[PBEsol] mercury indium aluminum bromide Hg2InAlBr4 [P1], lattice parameters set to Hg2InAlCl4 values (remark: without LO-TO splitting): highest zone-center phonon = 405 cm-1
[PBEsol] ordered Sn0.7Si0.3 [R3m] (remark: without LO-TO splitting): highest zone-center phonon = 431 cm-1
[r2SCAN] LiSc2NbO6 [R3] (remark: without LO-TO splitting): highest zone-center phonon = 733 cm-1
[r2SCAN] PbCd2ZnSe4 [Pm] (remark: without LO-TO splitting): highest zone-center phonon = 213 cm-1